Calculated properties

Crystal  Space group  Case  Functional  Remark  Result
Cu (copper)  Fm3̄m  gallium impurity atom on the (111) facet, unreconstructed stepped (332) slab, type-B close-packed step edge with a triangular microfacet, terraces 11.7 Å across, 7.6 Å of step per Ga impurity, with Ga on an outermost-layer Cu site at the centre of the terrace taken as zero  RPBE on rescaled PBEsol geometries  not checked against measurements; sensitive to the k-mesh  substitutional site energy at a step-edge Cu position -0.04 eV; E_site (solute replacing top-layer Cu at the step foot) 0.26 eV; site energy E_site as an adatom attached to the step edge (bulk reference for the extra host Cu atom) 0.25 eV; E_site (solute adatom on the terrace, μ_Cu = E_bulk per atom) 0.65 eV
clean monoclinic HfO₂(1̄11) surface  -  band of the Hf-Cl stretch of Cl bonded to Hf (one mode per cell) at the reacting site after the step HfCl3* → HfCl2* + Cl* (earlier: HfCl4 dissociates at its bond to Cl), cell area 1.3 nm²  DFT-PBEsol  the product may have lower forms  mean internuclear distance r of the bonds taking part in the stretch 2.328 angstrom
Si  Fd-3m  Au on Si's site at the 90° Shockley partial, Burgers vector 1/6⟨112⟩, line along ⟨110⟩, glide plane (111), core structure: glide set, with the single-period reconstruction, one defect per 15.4 Å of line  HSE06 on r²SCAN geometries  the same calculation in r2SCAN missed its lab check  Eb to the dislocation (q = +1, Eb > 0 attractive) 1.62 eV; Eb to the dislocation (q = -1, Eb > 0 attractive) 1.68 eV
amorphous indium gallium zinc oxide with an atomic ratio of In:Ga:Zn = 1:1:2  -  O atom (neighbours Zn at 1.90 Å (which has 4 O), Zn at 1.93 Å (4 O), In at 2.14 Å (5 O)), melt-quench model no. 5, without defects, 1 eV smearing, energy calibration from the experimental ZnO peak position  r²SCAN with a full core hole  such values missed their lab check; a learned potential made the glass  O K-edge absorption threshold (taken at a cross-section of 0.25 Mb) 531.20 eV; normalized first moment of the O K-edge XAS spectrum over 528–548 eV 538.22 eV; E_peak (O K-edge XAS, peak 1 of 3) 534.3 eV; O K-edge XAS peak position (peak 2 of 3) 537.0 eV; O K-edge XAS peak energy E_peak (3rd of 3) 543.8 eV
C (carbon)  Fd3̄m  Gd_C center, defect charge of -1  r²SCAN + T-matrix  not checked against measurements  lowest phonon scattering resonance frequency (sharp or broad) from phase-shift analysis 3.4 THz
amorphous indium gallium zinc oxide with an atomic ratio of In:Ga:Zn = 1:4:1  -  Ga atom (bonded to 5 O; 2.33 Å from the defect) at interstitial H (charge -1; as a hydroxyl; nearest metals Zn at 2.3 Å, Ga at 2.3 Å, In at 2.5 Å, Ga at 2.8 Å and Ga at 3.0 Å)  DFT-r2SCAN  not checked against measurements; a learned potential made the glass; metals trap two of the electrons, and in HSE06 such forms are almost never as stable as charge +1; without the cell's charged background, about 0.2 eV higher per unit of positive charge; with the core hole its sign may differ  Ga 1s BE shift (initial state only) vs. mean Ga BE of the defect-free film -0.26 eV; initial-state Ga 1s core-level binding energy shift relative to the same atom in the defect-free structure -0.06 eV
the aqueous equilibrium [Ru(C3H2O4)(H2O)4] + C3H2O4²⁻ ⇌ [Ru(C3H2O4)2(H2O)2]²⁻ + 2 H2O  -  ligand, in any protonation state: malonate  ωB97M-V/SMD//B3LYP-D4 with 12 explicit outer waters  this method missed its lab check; the method's mean absolute error on like measurements is 2.5 log units  common logarithm of the equilibrium binding constant at 25 °C 3.1; ΔrG⦵(25 °C) -17.8 kJ mol⁻¹
amorphous In-Ga-Zn oxide (In:Ga:Zn = 2:1:3)  -  O atom (bonded to 1 In, 1 Ga and 2 Zn; 3.76 Å from the defect) at an O vacancy with two H 3.6 and 3.9 Å away (charge +2; as one H on metal and a hydroxyl; the missing O was bonded to 1 In and 3 Zn; the metals nearest to the vacant site are Zn at 1.7 Å, Zn at 2.2 Å, Zn at 2.2 Å, In at 2.5 Å and Zn at 3.0 Å)  HSE06 on r²SCAN geometries  such values missed their lab check; a learned potential made the glass  NQCC C_Q for ¹⁷O 1.87 MHz
β-gallium(III) oxide  -  (S_O–Fe_Ga) defect complex, energetically preferred configuration in each charge state  DFT-HSE06  not checked against measurements  E(0/−) - E_VBM 3.57 eV; pressure coefficient of ε(0/-1) − EV 18 meV/GPa; d(EC − ET)/dp, 0/-1 level 29 meV/GPa
hydroxylated (1̄11)-oriented monoclinic ZrO₂ with 4.5 bridging OH nm⁻², plus 3.0 adsorbed HCl nm⁻²  -  1.33 nm² surface cell  r²SCAN+rVV10  a rebuilt layer, which a real surface needn't reach  mean Bader charge before modification of surface Zr bonded to 1 Cl of the added atoms 2.67 e; ⟨q_Bader⟩ after modification, surface Zr coordinated by 1 added Cl 2.66 e; pre-modification average Zr–O back-bond distance (bonds that remain unbroken) at surface Zr sites that bind 1 added Cl 2.164 angstrom; mean interatomic distance along intact Zr–O back bonds in the modified surface, for surface Zr binding 1 added Cl 2.156 angstrom
Si₀.₅Ge₀.₅(100)(2×1) with two Cl per dimer (one on each atom)  -  etch step (*Si)SiCl3 + *Ge-Cl → *Si-*Ge + SiCl4(g), where the two that stay were already bonded before the step (SiCl4 leaving, with a neighbour's Cl; once the site has reacted with 2 Cl2), starting coordination of the Si site: 3 Cl at 2.05, 2.05, 2.06 Å + 1 Si at 2.46 Å, scissile bond 2.46 Å, A_cell = 1.22 nm²  rev-vdW-DF2//r²SCAN+rVV10  r2SCAN+rVV10 missed its lab check on barriers; includes the strain of a crowded layer; one random arrangement of the alloy  activation energy 0.60 eV
surface reaction MoBr₄* + SiI₃* → MoBr₃* + SiBrI₃* on the Si-terminated (101̄1) surface of hexagonal MoSi₂  -  -  rev-vdW-DF2  this method missed its lab check; the surface itself rearranges; an adsorbate has partly split; close to its periodic image, so may depend on the cell's size; the path's real top is probably higher; only an estimate, as no saddle converged; further bonds break past the saddle  ETS − EIS, with the reactants adsorbed separately as the initial state 1.10 eV
amorphous indium gallium zinc oxide with an atomic ratio of In:Ga:Zn = 2:1:2  -  O atom (bonded to 2 In and 1 Ga; 3.12 Å from the defect) at interstitial H (charge -1; as H on metal; nearest metals Ga at 1.7 Å, In at 1.8 Å, Zn at 3.0 Å, In at 3.0 Å and Zn at 3.1 Å)  LAK on r²SCAN geometries  such values missed their lab check; a learned potential made the glass; usually not the lowest form at this charge; includes a lasting rearrangement of the glass  NQCC C_Q for ¹⁷O 4.85 MHz
α-cristobalite SiO2(101) with 4.9 Cl per nm²  -  etch step (*O)SiCl3 + HCl(g) → *OH + SiCl4(g) (HCl breaking the last Si-O back bond; once the site has reacted with 2 HCl), 1.63 nm² cell  HSE06-D3(BJ)//r²SCAN+rVV10 with a CCSD(T) cluster correction  not checked against measurements  E_ads of the reactant (negative if bound) -0.22 eV; net energy change from isolated reactants to isolated products 0.64 eV; E(adsorbed products) − E(separated reactants) 0.16 eV; desorption energy E_des of the volatile product 0.48 eV
wurtzite AlN  P63mc  Li on Al's site next to a vacancy of N, charge -2, spin 1/2, about Cs symmetry, nucleus: Li with 3 N at 1.98 to 2.02 Å, part of the defect, 3.14 Å from the atom with the most spin  r²SCAN on HSE06 geometries  -  ⁷Li Fermi contact coupling A_iso -2.22 MHz; anisotropic ⁷Li hyperfine constant b (A∥ = a + 2b) 0.61 MHz; ⁷Li quadrupolar coupling constant CQ -0.29 MHz; N↑ − N↓ in the atom's Voronoi cell 0.015 electrons
clean GaN(101̄0) surface  -  ordered monolayer of the phosphonic acid C6H6F9O3P (R-PO(OH)2 → RPO3H* + H*, R = 1H,1H,2H,2H-perfluorohexyl, H* on a surface anion), Γ = 2.43 molecules nm⁻², 2/cell  rev-vdW-DF2  this kind of calculation missed its lab check; such changes were mostly too negative; protons moved, so the layer isn't quite the equation's product  Φ_coated − Φ_uncoated (step in E_vac at zero band bending) 1.14 eV
single Rh adatom on monolayer WS₂  -  -  DFT-PBEsol  the same calculation in r2SCAN+rVV10 missed its lab check on metal adatoms  adsorption energy relative to the free atom (negative = bound) -3.569 eV
NbC (niobium monocarbide)  Fm3̄m  Mg_Nb center  RPBE on r²SCAN geometries  not checked against measurements; the ideal crystal is unstable in this method  solution energy of Mg relative to bulk Mg and bulk Nb 1.81 eV
Ni(CH₂CHCH₂)₂ + GeH₄ → NiH(CH₂CHCH₂) + GeH₃CH₂CHCH₂ (gas-phase ligand exchange)  -  -  ωB97X-D3(BJ)  -  Ni–C interatomic distance for the bond that reacts in the first reactant 1.97 angstrom; Mayer bond order (MBO) of the reactive Ni–C bond in the first reactant 1.75; atomic charge of Ni in the first reactant from Hirshfeld population analysis 0.10 e; length of the reacting Ge–H bond in the second reactant 1.53 angstrom; Mayer bond order (MBO) of the reactive Ge–H bond in the second reactant 0.96; q(Ge) (Hirshfeld, second reactant) 0.24 e
Pbcn-phase Hf₀.₅Zr₀.₅O₂ supercell with substitutional doping of 3.12 Sc per 100 cations and 1.56 F per 100 anions  -  no applied stress, one SQS realization with cell contents Zr₁₆Hf₁₅ScO₆₃F  r²SCAN+rVV10  -  effective coordination of Sc atoms 5.9; d_mean(Sc), bond length 2.095 angstrom; effective coordination of Hf atoms 5.8; d_mean(Hf), bond length 2.080 angstrom; effective coordination of Zr atoms 5.8; d_mean(Zr), bond length 2.095 angstrom
amorphous Si₃N₄ with NH₂ and NH surface densities of 4.3 and 4.3 nm⁻²  -  etch step (*N)2(*NH)Si(OH) + H2O(g) → (*N)(*NH)Si(OH)2 + *NH (H2O breaking the Si-N back bond (to *N)), Si center, neighbors before reaction O (1.64 Å), N (1.71 Å), N (1.79 Å) and N (1.86 Å), scission of the 1.86 Å bond, 1.16 nm² cell  r²SCAN+rVV10  not checked against measurements; one patch of a glass that a learned potential made; one site of one small amorphous model; the surface is metastable, as it has a lower form  E_ads of the reactant (negative if bound) -0.77 eV
adsorbate-free Ru(0001)  -  gain peak (mostly the bend of CH bonded to two C, Pt and Ru; the lower in wavenumber of 2 such) in the infrared difference spectrum (after less before, reacting groups only, field normal to the surface, 20 cm-1 line width) of the step Pt(MeCp)Me3 → C9H15Pt* + H* (Pt(MeCp)Me3 dissociates at a C-H bond of the ring's methyl), cell area 1.0 nm²  r²SCAN+rVV10  such values missed their lab check in r2SCAN+rVV10; the product may have lower forms  harmonic vibrational wavenumber ν̃ 1316 cm-1
aqueous [Al(C6H15NO3)(H2O)5]³⁺  -  octahedral, singlet, ligand bound by 1 alcohol O, protonated at alcohol O ×2 and amine N; ligand, in any protonation state: triethanolamine  ωB97M-V/SMD//B3LYP-D4 with no outer waters  -  WBI(Al–O_alcohol) 0.56; WBI_min(Al–OH2) 0.34; largest Al–water Wiberg bond order 0.39
hexagonal germania  -  (N_O–Al_Ge) defect complex, energetically preferred configuration in each charge state  DFT-HSE06  depends on the cell's size; not checked against measurements  relaxation volume at charge +1, Fermi level at the top of the valence band -5.5 Å^3; trace of the relaxation volume tensor for q = +1, EF at the CBM 3.5 Å^3